Calculated properties

compound & space group & case & functional & remark & result \\
\hline
MoSi2 & I4/mmm, tetragonal & interstitial Cd (Cd_i) diffusion & PBEsol on r2SCAN geometries & not checked against measurements; a lower, disordered structure isn't counted & E_m in the (001) plane 1.06 eV; upper limit on the migration energy for diffusion in all three dimensions 3.45 eV \\
AlSc & Pm-3m, cubic & vacancy-mediated migration of Ni, on the Sc sublattice, in a pair with one Sc vacancy & PBEsol on r2SCAN geometries & not checked against measurements; the whole cell distorts, so it may depend on the cell's size; an upper bound; activation energies built on it missed their lab check & 3D migration barrier 1.80 eV; highest transition-state energy among the impurity hops, referenced to the ground-state impurity–vacancy complex 1.49 eV \\
NNb2 & P-31m, trigonal & vacancy-mediated migration of Be, on the Nb sublattice, in a pair with one Nb vacancy & optB86b-vdW on r2SCAN geometries & not checked against measurements; activation energies built on it missed their lab check & E_m in the (001) plane 2.51 eV; upper limit on the migration energy for diffusion in all three dimensions 2.99 eV; highest transition-state energy among the impurity hops, referenced to the ground-state impurity–vacancy complex 2.51 eV \\
TaSi2 & P6222 & Y migration by the vacancy mechanism, on Ta's site, paired with a vacancy of Ta & r2SCAN & not checked against measurements; an upper bound; activation energies built on it missed their lab check & migration energy along [001] 5.90 eV; upper limit on the migration energy for diffusion in all three dimensions 5.92 eV; highest transition-state energy among the impurity hops, referenced to the ground-state impurity–vacancy complex 4.79 eV \\
MoP & P-6m2, hexagonal & interstitial W (W_i) diffusion & optB86b-vdW on r2SCAN geometries & not checked against measurements; a lower path may be missing & E_m in the (001) plane 0.63 eV; upper limit on the migration energy for diffusion in all three dimensions 0.71 eV; highest saddle-point energy along the W diffusion path relative to bulk W 8.53 eV; interstitial migration energy E_m along a path that never takes a substitutional site 0.41 eV \\
AlRu & Pm-3m, cubic & vacancy-mediated migration of Ir, on the Al sublattice, in a pair with one Al vacancy & PBEsol on r2SCAN geometries & not checked against measurements; an upper bound; activation energies built on it missed their lab check & 3D migration barrier 4.05 eV; highest transition-state energy among the impurity hops, referenced to the ground-state impurity–vacancy complex 2.22 eV \\
B2Ti & P6/mmm, hexagonal & vacancy-mediated migration of Sn, on the Ti sublattice, in a pair with one Ti vacancy & optB86b-vdW on r2SCAN geometries & not checked against measurements; an upper bound; activation energies built on it missed their lab check & E_m in the (001) plane 5.65 eV; upper limit on the migration energy for diffusion in all three dimensions 8.81 eV; highest transition-state energy among the impurity hops, referenced to the ground-state impurity–vacancy complex 1.12 eV \\
NbSi2 & P6_222, hexagonal & interstitial Ti (Ti_i) diffusion & optB86b-vdW on r2SCAN geometries & not checked against measurements & migration energy along [001] 0.50 eV; 3D migration barrier 0.67 eV; highest saddle-point energy along the Ti diffusion path relative to bulk Ti 4.18 eV \\
diffusion of the pair of substitutional P and a vacancy on Rh sites in bulk CsCl-type RhAl & - & - & RPBE & not checked against measurements & migration energy 3.10 eV \\
Pd2Si & P-62m, hexagonal & vacancy-mediated migration of Zn, on the Pd sublattice, in a pair with one Pd vacancy & r2SCAN & not checked against measurements; activation energies built on it missed their lab check & E_m in the (001) plane 1.06 eV; upper limit on the migration energy for diffusion in all three dimensions 1.27 eV; highest transition-state energy among the impurity hops, referenced to the ground-state impurity–vacancy complex 0.20 eV \\
Ni2Si & Pnma, orthorhombic & vacancy-mediated migration of Ca, Ni-substitutional, in a pair with V_Ni, axes chosen so that c > a > b & RPBE on r2SCAN geometries & not checked against measurements; an upper bound; activation energies built on it missed their lab check & migration energy along [100] 1.49 eV; upper limit on the migration energy for diffusion in all three dimensions 1.66 eV \\
diffusion of the pair of substitutional Cu and a vacancy on Al sites along the Σ11 (113)[1-10] symmetric tilt grain boundary in L12 Al3Sc & - & - & PBEsol & not checked against measurements; a lower path may exist & migration energy along [1-10] 0.84 eV; migration energy along [33-2] 1.30 eV; migration barrier along the easiest direction, referenced to bulk -0.32 eV; migration barrier in the easiest direction minus the bulk's, plus the segregation energy -0.21 eV \\
diffusion of the F interstitial or interstitialcy along the Σ5 (310)[001] symmetric tilt grain boundary in rock-salt TiN & - & - & RPBE & not checked against measurements & migration energy along [001] 1.98 eV \\
diffusion of the interstitial C along the coincidence interface of Al3Sc(111) with two sheets of graphene & - & 3:16 surface unit cell match, twist angle 30°, graphene strain 1.8% and 1.8% & r2SCAN+rVV10 & the same calculation in r2SCAN missed its lab check; an idealized interface & migration energy along [10-1] 1.42 eV; migration energy along [-12-1] 1.42 eV; migration barrier along the easiest direction, referenced to bulk -0.54 eV; migration barrier in the easiest direction minus the bulk's, plus the segregation energy -1.18 eV \\
CoSi2 & Fm-3m, cubic & vacancy-mediated migration of Hf, starting from an Hf_Co–V_Co pair, whose minimum-energy arrangement puts Hf on the Si sublattice & RPBE on r2SCAN geometries & not checked against measurements; a structure wasn't relaxed in its final electronic state; an upper bound; activation energies built on it missed their lab check & 3D migration barrier 2.75 eV; highest transition-state energy among the impurity hops, referenced to the ground-state impurity–vacancy complex 1.91 eV \\
AlOs & Pm-3m, cubic & vacancy-mediated migration of W, starting from an W_Os–V_Os pair, whose minimum-energy arrangement puts W on the Al sublattice & RPBE on r2SCAN geometries & not checked against measurements; an upper bound; activation energies built on it missed their lab check & 3D migration barrier 3.26 eV; highest transition-state energy among the impurity hops, referenced to the ground-state impurity–vacancy complex 2.30 eV \\
NiSi2 & Fm-3m & Ru migration by the interstitial mechanism & r2SCAN & not checked against measurements & 3D migration barrier 3.97 eV; highest saddle-point energy along the Ru diffusion path relative to bulk Ru 4.16 eV \\
NTa & P-62m, hexagonal & interstitial Be (Be_i) diffusion & RPBE on r2SCAN geometries & not checked against measurements & migration energy along [001] 0.95 eV; 3D migration barrier 1.97 eV \\
Si3Ti5 & P6_3/mcm, hexagonal & interstitial Rh (Rh_i) diffusion & optB86b-vdW on r2SCAN geometries & not checked against measurements; a structure wasn't relaxed in its final electronic state & migration energy along [001] 0.57 eV; 3D migration barrier 2.70 eV; highest saddle-point energy along the Rh diffusion path relative to bulk Rh 0.81 eV \\
diffusion of the pair of substitutional Cu and a vacancy on Ni sites along the Σ5 (210)[001] symmetric tilt grain boundary in CsCl-type NiAl & - & - & r2SCAN & not checked against measurements; a lower path may exist & migration energy along [001] 1.88 eV; migration energy along [1-20] 2.32 eV; migration barrier along the easiest direction, referenced to bulk -0.95 eV; migration barrier in the easiest direction minus the bulk's, plus the segregation energy -1.29 eV \\
diffusion of the Ir vacancy in bulk IrAl & - & - & RPBE & the same calculation in r2SCAN missed its lab check & migration energy 4.24 eV \\
CNb & Fm-3m, cubic & vacancy-mediated migration of Bi, on the C sublattice, in a pair with one C vacancy & RPBE on r2SCAN geometries & not checked against measurements; the ideal crystal is unstable in this method; activation energies built on it missed their lab check & 3D migration barrier 3.12 eV; highest transition-state energy among the impurity hops, referenced to the ground-state impurity–vacancy complex 2.66 eV \\
diffusion of the interstitial N along the Σ5 (310)[001] symmetric tilt grain boundary in θ-CuAl2 & - & - & RPBE & not checked against measurements & migration energy along [001] 1.13 eV; migration energy along [1-30] 2.24 eV; migration barrier along the easiest direction, referenced to bulk -0.37 eV; migration barrier in the easiest direction minus the bulk's, plus the segregation energy -0.51 eV \\
Ti2CN & I41/amd & Re migration by the vacancy mechanism, an ordered alloy, on Ti's site, paired with a vacancy of Ti & r2SCAN & not checked against measurements; activation energies built on it missed their lab check & migration energy along [100] 4.41 eV; upper limit on the migration energy for diffusion in all three dimensions 4.93 eV; highest transition-state energy among the impurity hops, referenced to the ground-state impurity–vacancy complex 4.41 eV \\